Simulation summary

HfRhPt2 [P4/mmm]
functional: r2SCAN meta-GGA
hafnium 5d density of states at the Fermi energy per eV per hafnium atom: 0.12
rhodium 4d density of states at the Fermi energy per eV per rhodium atom: 1.16
platinum 5d density of states at the Fermi energy per eV per platinum atom: 0.71

Al4PdY [Cmcm, orthorhombic]
functional: r2SCAN meta-GGA
yttrium 4d density of states at the Fermi energy per eV per yttrium atom: 0.56
palladium 4d density of states at the Fermi energy per eV per palladium atom: 0.12
aluminum 3p density of states at the Fermi energy per eV per aluminum atom: 0.22

In4CuRhEu2 [Amm2, orthorhombic]
functional: r2SCAN meta-GGA
europium 5d density of states at the Fermi energy per eV per europium atom: 0.47
europium 4f density of states at the Fermi energy per eV per europium atom: 0.86
rhodium 4d density of states at the Fermi energy per eV per rhodium atom: 0.48
copper 3d density of states at the Fermi energy per eV per copper atom: 0.069
indium 5s density of states at the Fermi energy per eV per indium atom: 0.052
indium 5p density of states at the Fermi energy per eV per indium atom: 0.40

Ru2Ag2O7 [Fd-3m, cubic]
functional: r2SCAN meta-GGA
silver 4d density of states at the Fermi energy per eV per silver atom: 0.32
ruthenium 4d density of states at the Fermi energy per eV per ruthenium atom: 0.43
oxygen 2p density of states at the Fermi energy per eV per oxygen atom: 0.23